- SnPbTi₂O₆ in I4mm, No. 107: DFT-PBEsol Poisson's ratio (Voigt–Reuss–Hill average) 0.267, polycrystalline P-wave velocity 4.363 km s⁻¹, transverse acoustic velocity v_T in polycrystalline form 2.459 km s⁻¹, Debye temperature from elastic wave velocities 346.9 K
- SrV2O6 in C2/m: DFT-r2SCAN (remark: doubtful: two programs disagree under PBEsol) Poisson's ratio (Voigt–Reuss–Hill average) 0.249, polycrystalline P-wave velocity 5.933 km s⁻¹
- NaPb₄B₃N₆ in Im3̄m, No. 229: PET-OMAD-S (machine-learned potential) Poisson's ratio (Voigt–Reuss–Hill average) 0.230, polycrystalline P-wave velocity 4.346 km s⁻¹, transverse acoustic velocity v_T in polycrystalline form 2.573 km s⁻¹, Debye temperature from elastic wave velocities 343.2 K
- FeMn2Pd2Ni3 in P2/m: DFT-PBEsol (remark: not the ground state) Poisson's ratio (Voigt–Reuss–Hill average) 0.309, polycrystalline P-wave velocity 5.548 km s⁻¹, transverse acoustic velocity v_T in polycrystalline form 2.915 km s⁻¹, Debye temperature from elastic wave velocities 419.2 K